Calculated properties

[HSE12] Hf₂GaN (space group P6₃/mmc, No. 194), (101̄0) surface, 11.0 Å film: density of states within about 0.2 eV of the Fermi energy = 0.293 states/eV per atom
[GGA-PBEsol] SrMg2Rh2 (space group P4/mbm), (100) surface, 7.8 Å film: density of states within about 0.2 eV of the Fermi energy = 0.701 states/eV per atom